Computed values

* Ru(0001) with a quarter monolayer of atomic oxygen adsorbed at hcp hollows in a (2×2) arrangement, surface Ru atom (bonded to O and 9 Ru, and to Ga of the adsorbate; 1.1 Å below the adsorbate-free surface's top heavy atom; one of 3 alike) beside reacted GaEt3 (split into C4H10Ga (on Ru) and C2H5 (on Ru)), surface concentration Γ = 0.99 nm⁻²: r2SCAN+rVV10 (remark: other products may be lower) d_Ru-O 2.02 Å, smallest bond length d(Ru–Ru) 2.55 Å, maximum Ru–Ru bond length 2.86 Å, length of the Ru-Ga bond to the adsorbed species 2.72 Å